Calculated properties

rev-vdW-DF2 gives hafnium nitride (Hf$_{5}$N$_{4}$) in R$\bar{3}$m a mean density of states in a window of roughly ±0.4 eV centred on E$_{F}$ of 0.419 states/eV per atom.